Calculated properties

formula, case, theory, remark, result
the reaction SiClF2* → SiF2* + Cl* on Ni-terminated δ-Ni2Si(100) (axes b < a < c), -, RPBE//rev-vdW-DF2, not checked against measurements, energy of reaction with all species adsorbed separately 0.20 eV
a-In–Ga–Zn–O with cation ratio In:Ga:Zn = 5:1:3, "O atom (of a hydroxyl; neighbours In at 2.21 Å (which has 6 O), In at 2.33 Å (6 O), In at 2.44 Å (5 O); H at 1.005 Å; 1.01 Å from the defect) at interstitial H (charge +1; as a hydroxyl; nearest metals In at 2.5 Å, In at 2.6 Å, In at 2.7 Å, In at 2.7 Å and In at 3.0 Å), spectrum broadened by 1 eV, photon energies calibrated using the experimental ZnO peak", r2SCAN with half a core hole, such values missed their lab check; a learned potential made the glass, rising-edge energy at 0.25 Mb in the O K-edge absorption spectrum 532.54 eV; intensity-weighted mean energy of the O K-edge absorption (528–548 eV) 539.35 eV; location of the 1st of 2 maxima in the O K-edge absorption cross-section 534.2 eV; hν at the 2nd of 2 O K-edge absorption maxima 539.5 eV
metal-ferroelectric-metal stack of (111)-oriented Pca2_1 HfO2 and Al(111) electrodes at zero bias, "thickness 6 cation planes, fcc-Al strained in plane to the ferroelectric, atomically sharp interfaces, monodomain, polarization with respect to the cubic fluorite phase", LDA on r2SCAN+rVV10 geometries, not checked against measurements, internal electric field along the film normal (positive along the polarization) 1.2 MV/cm
InGaZnO4 (amorphous), "In atom (bonded to 6 O; 2.76 Å from the defect) at an O vacancy (charge 0; the missing O was bonded to 3 In and 1 Ga; nearest metals In at 1.5 Å, In at 2.1 Å, Ga at 2.5 Å, In at 2.8 Å and Ga at 3.5 Å)", LAK on r2SCAN geometries, "such values missed their lab check, which had only other elements; a learned potential made the glass", ¹¹⁵In quadrupole coupling C_Q (eQV_zz/h) 235 MHz